{"formula": "Hf2Ir6H", "sg": "Fm-3m", "xc": "r2SCAN meta-GGA", "ρ [g/cm^3]": 20.13, "E_compound − E_competing phases [meV per atom]": 9, "cohesive energy E_c [eV per atom]": 7.17, "total DOS at the Fermi energy [per eV per atom]": 0.39}
{"formula": "Y11Ir4Tl9 (100) surface", "sg": "Cmmm", "xc": "r2SCAN meta-GGA", "surface energy σ [J m-2]": 1.02}
{"formula": "K2AuSb", "sg": "Cmcm", "xc": "r2SCAN+rVV10", "bulk modulus B [GPa]": 21}
{"formula": "BaMg2O3", "sg": "Immm", "xc": "r2SCAN, at 300 K with vibrations", "V(300 K) from r2SCAN with phonon contributions [Å³ per atom]": 13.42}
{"formula": "HfZrCuSi4 (061) surface", "sg": "Cmcm", "xc": "BEEF-vdW, on RPBE's structures", "H adsorption energy (BEEF-vdW) [eV]": -0.53}
{"formula": "MgSn2Sb2", "sg": "Cmc21", "xc": "r2SCAN+rVV10", "bulk modulus B [GPa]": 36}
{"formula": "Sr7Cu8CoO16", "sg": "Cm", "xc": "r2SCAN+U", "modulus of elasticity in shear [GPa]": 61, "tensile modulus [GPa]": 154}
{"formula": "Y6MnTe2", "sg": "P-62m", "xc": "r2SCAN meta-GGA", "net spin moment [Bohr magnetons per atom]": 0.07}